Simulation summary

transition-state theory on r²SCAN+rVV10 predicts that Si2Cl6 adsorbed on a full inhibitor layer of (dimethylamino)trimethylsilane (bound by SiMe3(NMe2) + H* → SiC3H9* + C2H7N; 2.8 per nm²) on amorphous SiO$_2$ with 4.1×10¹⁴ OH/cm² (surface cell area 1.45 nm², p = 10 Pa) (remark: not checked against measurements; one patch of a glass that a learned potential made; the slab has a lower form; with estimated vibrations) has a lg θ$_{eq}$ for molecular adsorption at 400 °C, with no reactions considered of -10.1.
transition-state theory on ωB97M-V//r²SCAN+rVV10 gives tricarbonyl(trimethylenemethane)ruthenium adsorbed on a full inhibitor layer of methanesulfonic acid (bound by MeSO3H + NH2* → CH3SO3* + NH3; 3.4 per nm²), less one molecule per cell, on amorphous Si$_3$N$_4$, surface groups: 4.3 NH$_2$/nm² + 4.3 NH/nm² (surface cell area 1.16 nm², p = 10 Pa) (remark: not checked against measurements; one patch of a glass that a learned potential made; the slab has a lower form; with estimated vibrations) a lg θ$_{eq}$ for molecular adsorption at 250 °C, with no reactions considered of -7.6.
transition-state theory on r²SCAN+rVV10 predicts that RuO4 adsorbed on a full inhibitor layer of pyridine (bound by pyridine → pyridine*; 2.5 per nm²) on bare Ru(0001) (1.57 nm² cell, gas at 10 Pa) (remark: not checked against measurements; with estimated vibrations) has a lg θ$_{eq}$ for molecular adsorption at 250 °C, with no reactions considered of 0.0.